According to DFT-r2SCAN, the (010) facet of Cu6Ga6Ti in No. 71 has a molecular NH3 adsorption energy (DFT, r2SCAN) of -1.08 eV.
According to r²SCAN+rVV10, S4TiTl in No. 14 has a compression modulus of 26 GPa.
At the DFT-r2SCAN level, Hf2TiAu2B4 in Immm shows a ΔEf of -0.83 eV/atom.
At the r²SCAN+rVV10 level, AgBa4F4LiNa2Te4 in No. 115 shows a magnetization M of 0.00 μB/atom.
At the r²SCAN+rVV10 level, Be6Hg32RuSbSe40 in No. 3 shows a calculated band gap of 0.00 eV.
At the DFT-r2SCAN level, Ag3O6Zr2 in No. 162 shows a magnetization M of 0.00 μB/atom.
At the DFT-r2SCAN level, the (010) facet of C8In5Nb3Ta9 in No. 25 (remark: on (010), next to In) shows an energy barrier for dissociating gaseous H2O on the surface (r²SCAN) of 0.59 eV, a dissociation barrier of adsorbed H2O (r2SCAN) of 0.87 eV, a r2SCAN transition-state energy for H2O dissociation of 0.59 eV and a r2SCAN dissociative adsorption energy of H2O (adjacent fragments) of -0.42 eV.
According to DFT-r2SCAN, BaO4Te in No. 60 has a calculated band gap of 3.12 eV.
At the DFT-r2SCAN level, LaOsRuSi2 in No. 67 shows a ΔEf of -0.85 eV/atom.
At the DFT-r2SCAN level, Cu5Hf8Pb2 in No. 136 shows a ΔEf of 0.12 eV/atom.
At the DFT-r2SCAN level, LiCdZn7GaSe2S8 in P21 shows a V/N of 20.8 Å3/atom.
At the DFT-r2SCAN level, CsGaH3 in P-3m1 shows an energy above the convex hull of competing phases of 32 meV/atom.
According to DFT-r2SCAN, Be4NaP3 in No. 63 has a compression modulus of 83 GPa.
At the DFT-r2SCAN level, a neutral vacant O site in As8HfMgO32Sc6 in No. 121 (O-rich regime) shows a formation energy of 2.34 eV.
At the DFT-r2SCAN level, Ge3U5 in No. 140 shows a density ρ of 12.22 g/cc, an energy above the convex hull of competing phases of 68 meV/atom, a cohesive energy of the solid of 5.14 eV/atom and a total DOS at the Fermi energy of 1.23 per eV per atom.
At the DFT-r2SCAN level, the (101) facet of N2O2ReSiZn in No. 115 (remark: may be polar) shows a surface energy of 1.82 J m-2.